Computed values

Task: estimate the CCSD(T)//ωB97X-D3(BJ) result for the ionizing electron–Bi(SH)2 collision in the gas phase that yields the Bi(SH) cation, a neutral SH fragment and 2 free electrons (remark: not checked against measurements).
Answer: thermochemical reaction threshold ΔE(0 K) 9.65 eV

Task: estimate the HSE06 on r²SCAN geometries result for an O atom (neighbours Ga at 1.86 Å (which has 4 O), Zn at 1.91 Å (4 O), Zn at 1.97 Å (4 O); 2.43 Å from the defect) at interstitial H (charge 0; as H on metal; nearest metals Zn at 1.8 Å, Zn at 2.7 Å, Ga at 3.0 Å, Ga at 3.3 Å and Ga at 3.3 Å) in InGaZnO4 with an amorphous structure (remark: a learned potential made the glass; this form is never the stable one in HSE06).
Answer: Fermi contact coupling A_iso of ¹⁷O -52.3 MHz, smallest-magnitude ¹⁷O A-tensor principal component -34.3 MHz, principal ¹⁷O hyperfine coupling constant of intermediate magnitude -35.0 MHz and principal ¹⁷O hyperfine coupling constant of largest magnitude -87.5 MHz

Q: What does CCSD(T)//ωB97X-D3(BJ) give for the B(OH)⁺ + F + 2e⁻ channel in electron ionization of gaseous BF(OH) (remark: not checked against measurements)?
A: The thermochemical reaction threshold ΔE(0 K) is 14.74 eV.

Task: estimate the a collision-limit estimate on ωB97M-V//PBE0-D3(BJ) result for the gas-phase reaction Si(NMe2)3(acac) → Si(NMe2)2(acac) + NMe2 (acac: acetylacetonato) (remark: not checked against measurements).
Answer: log10 of an upper bound on the high-pressure rate constant in s⁻¹ at 200 °C -3.4, log10 of an upper bound on the high-pressure rate constant in s⁻¹ at 300 °C 0.6 and log10 of an upper bound on the high-pressure rate constant in s⁻¹ at 400 °C 3.4

Task: estimate the optB88-vdW//rev-vdW-DF2 result for Al(CH3)2Cp adsorbed on Al/Ir-terminated IrAl(110) (remark: the same calculation in rev-vdW-DF2 missed its lab check).
Answer: formation energy (against Al(CH3)2Cp(g)) -2.75 eV and formation energy relative to Al(s), CH4(g) and H2(g) 4.09 eV

Q: What does r²SCAN+rVV10 give for one H2 molecule in amorphous-phase Nb2O5 (at one cell's bottleneck, in a ring of 6 Nb and 6 O atoms, centred 2.01 Å from the nearest atom of the undisturbed glass, closest contact H to O 2.27 Å) (remark: a learned potential made the glass; bonds of the glass change)?
A: The length of the diffusive jump over the energy barrier is 3.7 angstrom, the Δr_max of the glass atoms (initial to final state of the jump) is 0.6 angstrom, the energy barrier for that single jump from its higher-energy side at coarser settings is 0.12 eV and the single-jump Ea from the more stable side (coarser settings) is 0.28 eV.

Task: estimate the PBEsol + Boltzmann transport with a constant mean free path result for hexagonal LiLuSn (P63mc) (r2SCAN structure) (remark: the same calculation in r2SCAN missed its lab check).
Answer: apparent carrier concentration from the magnitude of the mean Hall coefficient at 295 K 7.61 ×10²² cm⁻³ and Hall mobility at 295 K normalized to a 1 nm mean free path 0.173 cm2/V·s

Task: estimate the r²SCAN result for Sr/Mo co-substituted ZrO2 (monoclinic, P21/c) with cation fractions of 3.12% and 3.12%, respectively (stress-free, one quasi-random Zr30SrMoO64 cell).
Answer: ⟨ε^S⟩, static relative permittivity 21.3, lowest principal clamped static permittivity ε^S 17.2, median principal value of the static relative permittivity tensor, constant strain 22.4 and maximum principal value of the clamped static dielectric tensor (constant strain) 24.3

Q: What does transition-state theory on r²SCAN+rVV10 give for the reaction Si-O + H2O → Si-OH + H-O of one molecule with one Si-O bond in amorphous-phase Al2SiO5 (at one 1.57 Å bond picked for a low transition state, with the attacked Si bonded to 4 O, and the leaving O to 1 Si and 1 Al at an angle of 147° to the bond) (remark: not checked against measurements; a learned potential made the glass; other bonds change too; the search is unsure in glasses with a metal; includes the molecule's move from another atom, where it may react more easily; the attacked bond doesn't fully break; no tunnelling or back reaction)?
A: The log10 rate coefficient (s⁻¹, molecule already at the bond, 400 °C) is 8.1 and the log10 rate coefficient (s⁻¹, molecule already at the bond, 900 °C) is 10.2.

Q: What does ωB97X-D3(BJ) give for gaseous Ru(O)H2⁻ (doublet, anion of: dihydridooxoruthenium)?
A: The Hirshfeld charge q(Ru) is -0.09 e, the Hirshfeld charge q(O) is -0.47 e, the Hirshfeld charge on each H atom is -0.22 e, the Hirshfeld spin population ρ_spin(Ru) is 0.81, the Hirshfeld spin population ρ_spin(O) is 0.19 and the spin population (Hirshfeld) of each hydrogen atom is 0.00.

Task: estimate the optB88-vdW//r²SCAN+rVV10 result for tris(dimethylamino)(methyl)silane adsorbed on clean Cu(111) (0.88 nm² cell) (remark: not checked against measurements).
Answer: molecular adsorption energy, E(surface + molecule) − E(surface) − E(molecule) -0.79 eV

Q: What does scalar-relativistic LDA give for the manganese–zinc neutral-atom pair in isolation (lowest electronic state found, relative to the separate atoms) (remark: not checked against measurements)?
A: The interatomic potential at 1.2 Å is 34.81 eV, the interatomic potential at 1.3 Å is 22.70 eV, the interatomic potential at 1.4 Å is 14.62 eV, the interatomic potential at 1.5 Å is 9.506 eV, the interatomic potential at 1.6 Å is 6.243 eV and the interatomic potential at 1.8 Å is 2.472 eV.

Q: What does optB88-vdW//rev-vdW-DF2 give for SiH2SiH2 on the Co/Si-terminated (110) surface of CoSi2 (remark: the same calculation in rev-vdW-DF2 missed its lab check)?
A: The formation energy (reference species: SiH4(g), H2(g)) is -1.64 eV.

Task: estimate the PBE0-D3(BJ)//ωB97X-D3(BJ) result for gaseous AlH3(NH3) (name: amminetrihydridoaluminium) (remark: not checked against measurements).
Answer: VIE 9.79 eV and adiabatic ionization potential 8.73 eV

Q: What does r²SCAN+rVV10 give for bis(ethylcyclopentadienyl)ruthenium adsorbed on a full inhibitor layer of hexanethiol (bound by HexSH → C6H13S* + ½ H2; 5.7 per nm²) on clean Ru(0001) (1.57 nm² cell) (remark: not checked against measurements)?
A: The molecular adsorption energy, E(surface + molecule) − E(surface) − E(molecule) is -0.41 eV.

Task: estimate the HSE06 result for cadmium incorporated on the silicon sublattice in zinc-blende GeSi (remark: may be too deep; a charge may not be stable).
Answer: acceptor level (0/-) above Ev 0.42 eV, acceptor level (0/-) below Ec 0.67 eV, double acceptor level (-/2-) above Ev 0.73 eV and double acceptor level (-/2-) below Ec 0.37 eV

Task: estimate the ωB97X-D3(BJ) result for gaseous As(NMe2) (name: (dimethylamido)arsenic) (remark: a ground state's spin is unsure).
Answer: As–N interatomic distance 1.818 angstrom

Task: estimate the r²SCAN with HSE06 band edges result for oxygen incorporated on the nitrogen sublattice in cubic boron nitride (remark: a further charge may be stable; this method missed its lab check).
Answer: highest stable charge state 1 e and lower end of the stable charge-state range 0.00 e

Task: estimate the transition-state theory on rev-vdW-DF2//r²SCAN+rVV10 result for the reaction [C5H6O2]H* + MoCl5 → [C5H6O2]MoCl4* + HCl at a full inhibitor layer of acetylacetone (enol) (bound by Hacac → C5H7O2* + ½ H2; 2.4 per nm²) on bare Pt(111) (1.67 nm² cell, gas at 10 Pa) (remark: not checked against measurements; with estimated vibrations).
Answer: Arrhenius activation energy referenced to the adsorbed state at 400 °C 0.82 eV, log10 of the first-order rate constant for reaction of the adsorbed species, in s⁻¹, at 400 °C 7.1, log10(k_−1/s⁻¹) for the reverse step at 400 °C 9.7, Arrhenius activation energy for product desorption into the gas phase at 400 °C 0.32 eV, lg(k_des/s⁻¹) for gaseous product desorption, T = 400 °C 13.1 and log10 γ (γ = reaction probability per collision) at 400 °C -6.6

Task: estimate the DD-PBE0 on r²SCAN+rVV10 geometries result for perovskite-type CaTiO3 in which zirconium replaces 3 of the titanium atoms in 8 formula units (one quasi-random cell, stress-free, space group P1) (remark: not checked against measurements).
Answer: calculated E_gap 4.32 eV

Task: estimate the TASK on r²SCAN geometries result for ZnO (P63mc) at a doping level of 2.6×10²¹ cm⁻³ (6.25% substitution of Zn by In) (periodic array of neutral dopants, at the undoped r2SCAN lattice, no spin-orbit coupling) (remark: not checked against measurements).
Answer: number of free electrons per dopant atom 1

Task: estimate the HSE06 (partly with r²SCAN force constants) + T-matrix and Boltzmann transport result for Ca on Si's site in 3C-SiC (F-43m) (charge +1, 3 unpaired electrons, no free-carrier scattering) (remark: the same calculation in r2SCAN missed its lab check on dopants that give free carriers; the defect's scattering is probably a little low; leaves out scattering by the defect's spin or reorientation; may not be converged in the phonon mesh; rough, as it's largely extrapolated to long waves; from a small supercell, whose images affect the defect strongly).
Answer: phonon thermal conductivity at 300 K and a defect density of 1 × 10²¹ cm⁻³ 41.4 W m⁻¹ K⁻¹

Task: estimate the r²SCAN ΔSCF on r²SCAN+rVV10 geometries result for an N atom (bonded to 2 C and Hf; one of 2 alike) of intact adsorbed Hf(NMe2)4 on amorphous HfO2 with a surface OH density of 6.7 nm⁻² (coverage 0.84 per nm²) (remark: not checked against measurements; one small patch, and a learned potential made the glass; at best metastable, as a reacted form is lower; a bond of the surface opens).
Answer: N 1s core-level shift with respect to N bound to 2 C and Hf in gas-phase Hf(NMe2)4 -0.78 eV, N 1s BE shift due to initial-state effects, relative to N with bonds to 2 C and Hf in Hf(NMe2)4 vapor -0.04 eV and N 1s final-state shift referenced to N bonded to 2 C and Hf in gaseous TDMAHf -0.74 eV

Task: estimate the transition-state theory on rev-vdW-DF2//r²SCAN+rVV10 result for (dimethylamino)trimethylsilane adsorbed on amorphous Al2O3 with 7.2 F per nm² (1.11 nm² cell, gas at 10 Pa) (remark: not checked against measurements; one patch of a glass that a learned potential made; the slab has a lower form).
Answer: log10(equilibrium coverage) of the molecularly adsorbed species at 250 °C, as a fraction of sites and with reactions neglected -0.3

Q: What does harmonic transition-state theory on rev-vdW-DF2 give for SiH3F* → SiH3* + F* on Ir(111) (remark: this method missed its lab check on barriers; it probably has a faster way to split; only an estimate, as no saddle converged; a reactant or product has no intact minimum)?
A: The log10 of the reverse rate constant in s⁻¹ at 300 °C, per site at unit coverages is 13.1.

Task: estimate the r²SCAN+rVV10 result for Al(NEt2)3 adsorbed on α-cristobalite SiO2(101) with 4.9 single silanols per nm² (coverage 0.61 per nm², intact) (remark: at best metastable, as a reacted form is lower in r2SCAN+rVV10).
Answer: surface deformation energy 0.67 eV, adsorbate preparation energy 1.02 eV, interaction energy between the distorted adsorbate and distorted surface -3.23 eV and nonlocal dispersion contribution to the adsorption energy -0.73 eV

Q: What does a collision-limit estimate on ωB97M-V//PBE0-D3(BJ) give for the gas-phase reaction Fe(C6H6)(C4H6) → Fe(C6H6) + butadiene (C4H6: butadiene) (remark: not checked against measurements; the functionals disagree widely; spin-contaminated)?
A: The log10 of an upper bound on the high-pressure rate constant in s⁻¹ at 200 °C is -2.8, the log10 of an upper bound on the high-pressure rate constant in s⁻¹ at 300 °C is 1.2 and the log10 of an upper bound on the high-pressure rate constant in s⁻¹ at 400 °C is 4.0.

Q: What does r²SCAN+rVV10 give for polar orthorhombic (Pca21) ZrO2 with Gd on 6.25% of the cation sites and compensating vacancies on 1.56% of the O sites ((001) film at 0% biaxial strain, one quasi-random Zr30Gd2O63 cell, uniform polarization reversal with oxygen crossing the cation planes, through Pbcm) (remark: not checked against measurements)?
A: The ΔEsw (switching barrier) is 147.8 meV per formula unit, the E_reversed − E_initial (dopants fixed in place) is 16.0 meV per formula unit and the Psp (half the switching charge along c) is 67.8 μC cm⁻².

Task: estimate the r²SCAN with half a core hole result for an O atom (of a hydroxyl; neighbours Zn at 2.12 Å (which has 4 O), In at 2.22 Å (6 O), In at 2.23 Å (5 O); H at 0.975 Å; 0.97 Å from the defect) at interstitial H (charge +1; as a hydroxyl; nearest metals In at 2.5 Å, Zn at 2.6 Å, In at 2.8 Å, In at 2.8 Å and Zn at 2.8 Å) in amorphous In-Ga-Zn oxide (In:Ga:Zn = 3:1:1) (1 eV broadening, energy scale calibrated to ZnO's measured peak) (remark: such values missed their lab check; a learned potential made the glass; includes a lasting rearrangement of the glass).
Answer: O K-edge onset energy (σ = 0.25 Mb) 533.23 eV, centre of gravity of the oxygen K-edge X-ray absorption spectrum over 528–548 eV 540.20 eV, energy of the 1st of 3 peaks in the oxygen K-edge X-ray absorption spectrum 535.6 eV, O K-edge XAS peak position (peak 2 of 3) 539.3 eV and E_peak (O K-edge absorption, peak 3 of 3) 541.3 eV

Task: estimate the HSE06-D3(BJ)//r²SCAN+rVV10 result for the reaction Hf(acac)2* + 2 F* → HfF2(acac)2(g) at the added Hf atom (originally bonded to 6 F) on HfF4(100) surface with one added formula unit of HfF4 (1.52 nm² cell) (remark: not checked against measurements).
Answer: energy required for desorption of the etch product 2.83 eV

Task: estimate the PBE0-D3(BJ)/SMD//B3LYP-D4 result for HF + Ge(SiH3)(OSiH3)3 → GeF(OSiH3)3 + SiH4 (in water) (undissociated molecules at 1 mol/L in pure water, no explicit solvent) (remark: checked against only a few measurements; the continuum hydrates HF too weakly).
Answer: reaction Gibbs energy ΔrG at 25 °C -23.5 kJ/mol

Q: What does GGA-PBEsol give for Al on the Ru sublattice at the Σ9 (221)[1-10] symmetric tilt GB of CsCl-ordered RuAl (one antisite atom per 0.80 nm²) (remark: not checked against measurements)?
A: The E_seg,min (from a substitutional site in bulk RuAl, negative if bound) is -0.91 eV.